First-principles data

crystal, symmetry, system, theory, remark, result
"Si0.5Ge0.5(100)-(2×1), with one H on each dimer atom", -, "etch step (*Ge)2(*SiH)Ge• + NF3(g) → (*Ge)2(*SiH)GeF + NF2(g) (the dangling bond taking F from NF3), 1.22 nm² cell", r²SCAN+rVV10, one random arrangement of the alloy, "change in surface-normal dipole per cell at the TS vs. the pre-reaction surface (outward positive) -0.02 e Å; net charge on the reacting Ge atom at the transition state from Hirshfeld population analysis 0.05 e; net charge on the reacting N atom at the transition state from Hirshfeld population analysis 0.20 e; net charge on the reacting F atom at the transition state from Hirshfeld population analysis -0.14 e; Δμ⊥ per cell (outward positive, post-step minus pre-step surface, any gas product gone) -0.21 e Å"
"tetragonal (P42/nmc) ZrO2 with La on 6.25% of the cation sites, compensating vacancies on 1.56% of the O sites and uncompensated vacancies on 3.12% of the O sites", -, "stress-free, one quasi-random Zr30La2O61 cell", HSE06 on r²SCAN+rVV10 geometries, not checked against measurements, "HOMO energy relative to the polar Pca2_1 phase, anion-aligned -0.47 eV; lowest unoccupied level relative to that of the polar Pca21 phase, aligned at the anions 0.34 eV"
cyclo[CH(SiCl)CHCHCHCH]* → (Cp)* + SiCl* on the Mo/Si-terminated tetragonal MoSi2(110) surface, -, -, harmonic transition-state theory on rev-vdW-DF2, this method missed its lab check on barriers, "log₁₀ of the forward rate constant kf (s⁻¹) at 200 °C 4.6; log₁₀ of the forward rate constant kf (s⁻¹) at 300 °C 6.2; log₁₀ of the forward rate constant kf (s⁻¹) at 400 °C 7.3; log10(k_rev/s⁻¹) at 300 °C, per site at unit coverages 8.1"
"SiO2(101) (α-cristobalite, 4.9 single silanols/nm²)", -, "reaction O-H* + SnMe4 → O-SnMe3* + CH4 (first ligand exchange), computational cell spanning 1.63 nm^2", transition-state theory on r²SCAN+rVV10, this method missed its lab check on barriers, common logarithm of the rate coefficient in s⁻¹ for reaction from the adsorbed state at T = 100 °C -1.9; common logarithm of the rate coefficient in s⁻¹ for reaction from the adsorbed state at T = 200 °C 0.9; common logarithm of the rate coefficient in s⁻¹ for reaction from the adsorbed state at T = 300 °C 2.8; common logarithm of the rate coefficient in s⁻¹ for reaction from the adsorbed state at T = 400 °C 4.1
4H-SiC, P63mc, "(Si(C)–N(i)) defect complex, 4H polytype, charge +1, C1 symmetry, local vibrational mode: the highest of 5", r²SCAN, -, harmonic vibrational wavenumber 1131 cm⁻¹; harmonic vibrational frequency with the defect's ¹⁴N replaced by ¹⁵N 1101 cm⁻¹; harmonic LVM frequency ω with ³⁰Si instead of ²⁸Si as the defect Si atom 1129 cm⁻¹
monoclinic Al7GaN8, Cm, "Au(Al) defect, ordered alloy, Wyckoff position 2a, coordinated by 4 N at an average distance of 1.90 Å", r²SCAN, the spin is unsure, unpaired electron count at charge +2 2; unpaired electron count at charge +1 3; unpaired electron count at charge 0 2; unpaired electron count at charge -1 1; unpaired electron count at charge -2 0.0; μ_Au in the PAW sphere at defect charge state q = +2 0.48 Bohr magnetons
GaN, -, "K(Ga) defect, charge -1, spin 1/2, about Cs symmetry, nucleus: Ga with 4 N at 1.93 to 1.96 Å, 1.96 Å from the atom with the most spin", DD-PBE0 on HSE06 geometries, the isotropic part lacks core polarization, gallium-69 contact hyperfine constant -74.8 MHz; Ga-69 dipolar hyperfine constant A_dip (A∥ = A_iso + 2A_dip) -2.45 MHz
reaction Rh(Me-amd)(CO)2* → Rh(CO)2* + Me-amd* on Rh(111) precovered with 11.4 Al per nm², -, "1.57 nm² cell, Me-amd: N,N'-dimethylacetamidinate", optB88-vdW//rev-vdW-DF2, "the same calculation in rev-vdW-DF2 missed its lab check on clean surfaces' barriers; the layer has a lower arrangement that the search missed; the surface itself rearranges; the search may have missed a lower arrangement of the layer; no saddle, as the path falls straight to the products; the top lies below the separated reactants or products", "Ea,app along the proposed path (gas-phase reactant as reference) -3.87 eV"
"OH-terminated m-HfO2(-111) (terminal OH: 2.3 nm⁻², bridging OH: 2.3 nm⁻²)", -, "N atom (in C6H18HfN3; bonded to 2 C and Hf, and to Hf of the surface; one of 2 alike) of the adsorbed product of the step O-H* + HfCp(NMe2)3 → O-Hf(NMe2)3* + CpH, at a coverage of 0.76/nm²", r²SCAN ΔSCF on r²SCAN+rVV10 geometries, not checked against measurements; the product may have lower forms, "N 1s binding-energy shift relative to gas-phase HfCp(NMe2)3 (N bonded to 2 C and Hf), averaged over 3 atoms of this kind 0.21 eV; initial-state N 1s binding energy shift vs. N bonded to 2 C and Hf in gas-phase HfCp(NMe2)3, mean of 3 such atoms 1.19 eV; final-state (screening) part of the N 1s shift relative to N bonded to 2 C and Hf in gaseous HfCp(NMe2)3, a mean over 3 such atoms -0.98 eV"
(0001) facet of LaF3, -, "ligand transfer F* + BCl3 → Cl* + BFCl2, which hands Cl to a top La atom (originally bonded to 9 F; already with 2 Cl in place of as many F), in-plane supercell area: 1.33 nm2", HSE06-D3(BJ)//r²SCAN+rVV10, not checked against measurements, energy of the deepest minimum found relative to the separated reactants -2.06 eV
near-interfacial O_i defect in an a-Hf0.5Zr0.5O2/a-SiO2 stack, -, "host a-Hf0.5Zr0.5O2, depth from interface 1: 1.2 Å, bonded neighbors: 3 Zr at q = +1, 3 Zr at q = -2", HSE, one site in one model; the defect moves or rebonds away from this site; this method missed its lab check, "isotropic hyperfine coupling constant A_iso of the 17O nucleus with the most spin density, charge state -1 -55.5 MHz"
Si, -, "(Sb(Si)–Se(Si)) defect complex, charge 0, spin 1/2, about C3v symmetry, nucleus: Sb with 3 Si at 2.54 to 2.55 Å, part of the defect, 3.94 Å from the atom with the most spin", HSE, probably depends on the cell's size, e²qQ/h for ¹²¹Sb 238 MHz; quadrupolar asymmetry parameter ηQ 0.00; spin-up minus spin-down electron count in the atom's Voronoi cell 0.007 electrons; s-orbital spin population in the atom's PAW sphere 0.004 electrons; p-projected spin magnetization within the atom's PAW sphere -0.001 electrons; atomic d spin population ρd (PAW sphere) 0.001 electrons
the reaction SiCl4* → SiCl3* + Cl* on Si-terminated CoSi2(111) precovered with 0.7 iPr-dad per nm², -, "1.49 nm² cell, iPr-dad: 1,4-diisopropyl-1,4-diazabutadiene", harmonic transition-state theory on RPBE//rev-vdW-DF2, "may be too fast, as any rise to the separated fragments isn't counted; the reactant is unbound in this method, so this means little", log₁₀ of the forward rate constant kf (s⁻¹) at 200 °C -2.4; log₁₀ of the forward rate constant kf (s⁻¹) at 300 °C 0.2; log₁₀ of the forward rate constant kf (s⁻¹) at 400 °C 2.0
adsorbate-free rutile-type SnO2(110), -, "ordered monolayer of the phosphonic acid C8H19O3P (R-PO(OH)2 → RPO3H* + H*, R = octyl, H* on a surface anion), surface density 2.33 molecules per nm², 1 in each cell", BEEF-vdW on rev-vdW-DF2 geometries, "this kind of calculation missed its lab check; sensitive to the slab's thickness; such changes were mostly too negative; protons moved, so the layer isn't quite the equation's product", "ΔΦ (vacuum level shift, no band bending) -1.16 eV"
trigonal Al3Ni2, P-3m1, "solute Sb atoms, chemical-potential range limited by precipitation of the pure elements or by vacancies forming spontaneously, without other compounds as competing phases", optB86b-vdW on r²SCAN geometries, the same calculation in r2SCAN missed its lab check; this route is in doubt, "equilibrium activation energy for diffusion by the Al vacancy mechanism, relative to its most stable site (Ni-rich limit) 2.41 eV; equilibrium activation energy Q for diffusion via Al vacancies in the Al-rich limit, measured from its lowest-energy site 3.44 eV"
wurtzite AlN, P63mc, "Be on Al's site next to a vacancy of N, charge +1, spin 1/2, about Cs symmetry, nucleus: Al with 3 N at 1.84 to 1.85 Å, with the most spin, mean of 2 alike", HSE, the isotropic part lacks core polarization, isotropic hyperfine parameter a for ²⁷Al 91.7 MHz; axial part b of the aluminum-27 hyperfine interaction (A∥ = A_iso + 2b) 15.6 MHz
"Pt substituting for Si, plus added H, near the SiO2/Si(001) interface in structural model 3", -, distance from interface 1 into the Si: 3.4 Å, TASK, one site in one model; shallow levels aren't counted; the passivant doesn't stay bonded at the defect, stable charge state at the Si VBM 1 e; charge state of lowest formation energy at the Si conduction band minimum -1 e
a-InGaZnO4 at a low density of 5.53 g/cm³, -, "O vacancy holding one H (charge 0; as H on metal; the missing O was bonded to 2 In and 1 Ga; nearest metals In at 1.7 Å, In at 2.1 Å, Ga at 2.9 Å, Zn at 3.0 Å and Ga at 3.1 Å)", HSE, not checked against measurements; a learned potential made the glass; it may ionize in a larger cell, energy of charge state q minus the mean energy of states q−1 and q+1 (q is never stable when positive) 0.68 eV
amorphous Ga-Zn oxide (Ga:Zn = 1:2), -, "Ga atom (bonded to 4 O; 3.44 Å from the defect) at interstitial H (charge -1; as H on metal; nearest metals Ga at 1.6 Å, Ga at 2.4 Å, Zn at 3.0 Å, Zn at 3.2 Å and Zn at 3.3 Å)", r²SCAN, "not checked against measurements; a learned potential made the glass; usually not the lowest form at this charge; includes a lasting rearrangement of the glass; without the cell's charged background, about 0.2 eV higher per unit of positive charge; with the core hole its sign may differ", Ga 1s XPS binding energy shift (initial-state approximation) referenced to the mean of all Ga sites in the defect-free film 0.30 eV; initial-state Ga 1s core-level binding energy shift relative to the same atom in the defect-free structure 0.07 eV
"Ge(110), with one F on each top Ge atom", -, "etch step (*Ge)(*GeF)GeF2 + HCl(g) → (*Ge)GeClF2 + *GeHF (HCl breaking the Ge-Ge chain bond; once the site has reacted with 1 F2), 1.36 nm² cell", r²SCAN+rVV10, -, Ge-Cl distance at the transition state (a bond that the reaction forms) 2.47 Å; Ge-H distance at the transition state (a bond that the reaction forms) 2.18 Å; chlorine–hydrogen separation in the transition state for the bond that breaks 1.36 Å; scissile Ge–Ge bond length in the transition-state geometry 3.33 Å
the aqueous oxidation of the Si-Ge bond of Si(OH)F2-GeH3 (a cluster model of SiGe) by peracetic acid, -, "3 further explicit waters, etchant at 1 mol/L, multistep oxidation", ωB97M-V/SMD//B3LYP-D4, this method missed its lab check, "electronic energy of the entrance-channel complex relative to the separated-reactant asymptote -34.6 kJ/mol; ΔE_elec of TS1 (Si–O formation, H transfer) vs. separated reactants -12.3 kJ/mol; electronic energy ΔE of the addition intermediate referenced to the free reactants -33.6 kJ/mol; ΔE(TS2) relative to separated reactants, Ge-O formation with Si-Ge and O-O cleavage -2.2 kJ/mol; E_elec(PC) rel. to isolated reactants -525.0 kJ/mol"
"fluorinated α-Al2O3(0001), with 10.2 F per nm²", -, "reaction Al* + 3 F* + 3 CH3SH(g) → Al vacancy + Al(SCH3)3(g) + 3 HF(g) at a top Al atom (originally bonded to 3 F and 3 O), in a rebuilt form of the surface, 1.37 nm² cell", r²SCAN+rVV10, "this method missed its lab check on which materials etch; the surface has many rebuilt forms, and lower ones may exist", overall energy of reaction per atom etched 7.07 eV
an interstitial N2 molecule in amorphous In-Ga oxide (In:Ga = 1:2), -, mean over sites beside voids, HSE06 (relaxed in HSE06), a learned potential made the glass; not checked against measurements; a lower hop is often missed; one hop doesn't show how mobile it is, E_mig of the lowest-barrier single jump of N2 at q = 0 1.70 eV
pristine Cu(111), -, "C atom (bonded to H, 2 C and Ru; one of 5 alike) of intact adsorbed RuCpEt(CO)2, at a coverage of 1.14/nm²", r²SCAN on r²SCAN+rVV10 geometries, -, initial-state Bader charge of C (no core hole) -0.12 e; initial-state ΔBE(C 1s) range across like atoms (max − min) 0.10 eV
"CH3OH(ads) → CH3(ads) + OH(ads) on Cl-covered Ir(111), initial Cl coverage 7.8 atoms nm⁻²", -, periodic surface cell of 1.03 square nanometres, optB88-vdW//rev-vdW-DF2, "not checked against measurements; the layer rearranges into a higher form than its reference, and a lower one may exist; the search may have missed a lower arrangement of the layer", ΔEr (each adsorbed species calculated separately) 0.63 eV
interstitial H in a non-crystalline In-Ga-Sn mixed oxide (In:Ga:Sn = 4:1:1 by moles of metal), -, 155-atom model no. 4, r²SCAN + transition-state theory, a learned potential made the glass; not checked against measurements, "H/D diffusivity ratio, DH/DD, at 100 °C 3.1; H/D diffusivity ratio, DH/DD, at 200 °C 2.1; H/D diffusivity ratio, DH/DD, at 300 °C 1.8; H/D diffusivity ratio, DH/DD, at 400 °C 1.6"
a-In–Ga–Zn–O with cation ratio In:Ga:Zn = 5:1:3, -, "Ga atom (neighbours O at 1.81, 1.87, 1.87, 2.01 and 2.20 Å; nearest metal Zn at 2.82 Å), defect-free, melt-quenched sample 6", HSE06 ΔSCF on r²SCAN geometries, not checked against measurements; a learned potential made the glass, "EB(Ga 2p) − ⟨EB(Ga 2p, defect-free film)⟩ -0.12 eV"
clean β-Ga2O3(010), -, "ordered monolayer of the amine C18H39N (R-NH2 → RNH2*, R = octadecyl), surface density 1.46 molecules per nm², 1 in each cell", rev-vdW-DF2, -, number of gauche defects in the tails 0 per cell; number of adsorbate–surface bonds averaged over the molecules 1 per molecule; N_ads–Ga_surf bond distance 2.02 Å
adsorbed Sn monomer on the clean (0001) surface of beta-Si3N4, -, -, HSE06+D3(BJ)//r²SCAN+rVV10, "the same calculation in r2SCAN+rVV10 missed its lab check on metal adatoms; D3's coefficients switch near this geometry; the surface is metastable, as it has a lower form", "adatom adsorption energy E_ads (gas-phase atom as zero, negative if bound) -4.137 eV"
amorphous oxide of Ga and Zn in the atomic ratio 1:5, -, "Zn atom (with a share of the trapped electrons; neighbours O at 1.95, 2.10 and 2.12 Å; nearest metal Zn at 2.51 Å; 2.79 Å from the defect) at interstitial H (charge -1; as a hydroxyl; nearest metals Zn at 2.4 Å, Zn at 2.4 Å, Zn at 2.5 Å, Ga at 2.6 Å and Zn at 2.8 Å)", r²SCAN, "not checked against measurements; a learned potential made the glass; metals trap two of the electrons, and in HSE06 such forms are almost never as stable as charge +1; without the cell's charged background, about 0.2 eV higher per unit of positive charge; with the core hole its sign may differ", Zn 1s XPS binding energy shift (initial-state approximation) referenced to the mean of all Zn sites in the defect-free film 0.59 eV; initial-state Zn 1s core-level binding energy shift relative to the same atom in the defect-free structure 0.75 eV
Sc-substituted polar orthorhombic HfO2 with Sc on 6.25% of cation sites and 1.56% of the O sites vacant to compensate it, -, "(001) film, in-plane biaxial strain +2%, a single quasi-random Hf30Sc2O63 configuration, best (lowest) unconstrained path found for reversing P in 32 f.u.", HSE06 on r²SCAN+rVV10 geometries, -, calculated bandgap energy (at the transition state) 5.29 eV
m-HfO2 (space group P21/c) with substitutional La at 6.25% of cation sites and H at 3.12% of anion sites, -, "zero stress, one Hf30La2O62H2 special quasirandom structure (SQS)", GGA-PBEsol, -, mean static relative permittivity at constant strain 18.9; smallest eigenvalue of the static εr tensor at zero strain change 15.7; intermediate principal static κ at fixed strain 19.7; largest eigenvalue of the static dielectric tensor at fixed strain 21.3